First-principles data

At the r²SCAN+rVV10 level, Sr2Sb2O2Se3 (C2/m) shows a theoretical EP at the smallest direct gap of 1.63 eV. According to r²SCAN+rVV10, averaged at 300 K, KCaI₃ (potassium calcium iodide) (Pnma) has an average effective mass of holes of 1.58 m_0. At the the Bethe-Salpeter equation (on r²SCAN's bands, from G0W0's gap) level, Cs₃O₃SeV (R3c) shows a theoretical energy of the lowest optically active exciton (with Eg from G0W0) of 3.80 eV. According to hybrid DFT (HSE06), CsAlF₄ (cesium tetrafluoroaluminate) (P6̄2m) has a theoretical band gap of 9.33 eV. At the hybrid DFT (HSE06) level, GeS2 (Ibam) shows a theoretical band gap of 3.03 eV. Measurements on GeS2 (amorphous) find an optical gap of 3.2 eV (298 K, approximate). According to r²SCAN+rVV10, cadmium aluminum chloride (Cd₂AlCl₅) (I222) has a density ρ of 2.88 g/cm³, an energy relative to the most stable decomposition products of 122 meV per atom and an energy of cohesion of 2.96 eV/atom. According to DFT (LDA), magnesium zirconium germanide (MgZrGe) (Pnma) (compare: mixture) has a LDA equilibrium volume of 18.03 Å³/atom and a LDA formation energy of -0.567 eV/atom. At the r²SCAN+rVV10 level, BiCl₂F (Pnma) shows a total (electronic + ionic) dielectric constant of 68.3.